amorphous In-Zn oxide (In:Zn = 1:1), O atom (neighbours In at 2.08 Å (which has 6 O), In at 2.11 Å (6 O), In at 2.16 Å (5 O)), defect-free, quenched sample 7, 1 eV broadening, energy scale calibrated to ZnO's measured peak by r2SCAN with a full core hole (remark: such values missed their lab check; a learned potential made the glass) -> O K-edge NEXAFS peak position (5th of 5) 545.2 eV